{"compound": "ScGe2TaO6", "space_group": "Fm-3m", "system": "at 4.5 GPa", "method": "DFT-r2SCAN", "calculated smallest direct gap [eV]": 2.037}